α-aluminum(III) oxide, hydrogen interstitial (H$_{i}$), charge 0, spin 1/2, about S6 symmetry, nucleus: Al with 6 O at 1.89 to 1.97 Å and 1 H at 1.93 Å, 1.93 Å from the atom with the most spin, mean of 2 alike | DD-PBE0 on HSE06 geometries (remark: this charge is never the stable one; the isotropic part lacks core polarization) | a$_{iso}$(²⁷Al): -28.1 MHz | axial part b of the aluminum-27 hyperfine interaction (A∥ = A$_{iso}$ + 2b): 2.91 MHz
beta-gallium sesquioxide (C2/m), substitutional manganese on the gallium site (Mn$_{Ga}$), charge 0, spin 2, on the Ga site with 6 O at a mean 2.00 Å, about C1 symmetry, nucleus: Mn with 6 O at 1.92 to 2.21 Å, part of the defect and with the most spin | DFT-HSE06 (remark: transition-metal guests' couplings missed their lab check; the orbital term is left out, and may be large) | ⁵⁵Mn Fermi contact parameter: -131 MHz | ⁵⁵Mn anisotropic hyperfine coupling b (A∥ = a + 2b): 32.5 MHz
Si(111) with one Cl bonded to every outermost Si atom, etch step H(g) → H (on the site's own Si), with the surface's Si-Si (the named bond) parted (the first reaction of H• near the Si-Si back bond of (*Si)2SiCl2; once the site has reacted with 1 Cl2), surface area of 1.15 nm² per cell | RPBE//r2SCAN+rVV10 (remark: not checked against measurements; an adsorbed atom starts beneath the surface; includes the strain of a crowded layer; its electronic state is in doubt; the path was followed in a higher electronic state) | reaction energy with the separated reactants as the zero of energy: -2.53 eV
gaseous NiCp(OH), name: (cyclopentadienyl)(hydroxo)nickel | binary-encounter-Bethe (BEB) theory on Hartree-Fock orbitals with an ωB97M-V threshold (remark: not checked against measurements; its ionization threshold is unsure; Hartree-Fock's electronic state may differ from DFT's) | total ionization cross section at an incident electron energy of 10 eV: 0.279 Å² | total ionization cross section at an incident electron energy of 12 eV: 0.906 Å² | total ionization cross section at an incident electron energy of 15 eV: 2.07 Å² | total ionization cross section at an incident electron energy of 20 eV: 4.75 Å² | total ionization cross section at an incident electron energy of 30 eV: 9.03 Å² | total ionization cross section at an incident electron energy of 50 eV: 13.0 Å²
atomic Cl adsorbed on Ni-terminated δ-Ni2Si(100) (axes b < a < c) | RPBE//rev-vdW-DF2 (remark: the same calculation in rev-vdW-DF2 missed its lab check on binding energies) | Gibbs adsorption energy within the harmonic approximation at 200 °C and 10 Pa: -2.08 eV | Gibbs adsorption energy within the harmonic approximation at 300 °C and 10 Pa: -1.87 eV | Gibbs adsorption energy within the harmonic approximation at 400 °C and 10 Pa: -1.67 eV
CH$_{2}$F$_{2}$/α-cristobalite SiO$_{2}$(101), single-silanol density 4.9 nm⁻², molecularly adsorbed at 0.61 per nm² | r2SCAN+rVV10 (remark: this method missed its lab check) | adsorption energy E$_{ads}$ (negative = exothermic): -0.36 eV
an O vacancy near the interface of amorphous HfO2 on amorphous SiO2, 5.5 Å into the amorphous HfO2 from interface 1, total charge 0, reaction: the O vacancy + H2 → 2 H on its cations | HISS (remark: one path at one site in one model; not checked against measurements) | IS energy referenced to the separated reactants, neutral site and gas-phase H$_{2}$: 0.47 eV | saddle-point energy relative to the neutral site and H$_{2}$ at infinite separation: 0.61 eV | E$_{FS}$ relative to neutral site + H$_{2}$(g): -1.82 eV
gaseous MnCpF, name: (cyclopentadienyl)fluoromanganese | ωB97M-V//ωB97X-D3(BJ) (remark: not checked against measurements; spin-contaminated) | first vertical ionization energy: 8.44 eV
a-In-Ga-Zn-O (In:Ga:Zn = 10:1:1) containing an O_i defect, site that forms a peroxide in charge state 0, with O–In bond lengths of 2.13 and 2.20 Å for one O and 2.14, 2.29 and 2.47 Å for the other | HSE06 (relaxed in HSE06) (remark: a learned potential made the glass; not checked against measurements, and a related check on crystals missed; one site in one model) | (0/-) level's depth below the conduction band minimum: 0.72 eV | (-/2-) level's depth below the conduction band minimum: 0.84 eV | (0/2-) level relative to the valence band maximum: 1.39 eV | (0/-) level relative to the valence band maximum: 1.46 eV | (-/2-) level relative to the valence band maximum: 1.33 eV
the Σ5 (310)[001] symmetric tilt grain boundary in bcc V | PBEsol + Landauer transport (remark: the same calculation in r2SCAN missed its lab check; its magnetic state is unsure) | RA_↑: 1.04 fΩ m² | spin-down resistance-area product: 1.04 fΩ m²
ordered Hf$_{0.5}$Zr$_{0.5}$O$_{2}$ (Pc), hydrogen–carbon complex (H$_{i}$–C$_{O}$), polar orthorhombic phase, Hf and Zr in alternate (001) planes, charge 0, spin 1/2, on the O site with 2 Hf and 1 Zr at a mean 2.11 Å, about C1 symmetry, nucleus: Zr with 6 O at 2.05 to 2.29 Å and 1 C at 2.30 Å, 2.3 Å from the atom with the most spin | r2SCAN on HSE06 geometries (remark: this charge is never the stable one; the isotropic part lacks core polarization; in a test radical the isotropic part was over 25% off the all-electron value) | axial hyperfine parameter b of ⁹¹Zr (defined by A∥ = a + 2b): -9.52 MHz
gas-phase dissociation ZnEt2(PMe3) → ZnEt2 + PMe3 | r2SCAN-D4//ωB97X-D3(BJ) (remark: not checked against measurements) | bond dissociation energy D_0: 0.39 eV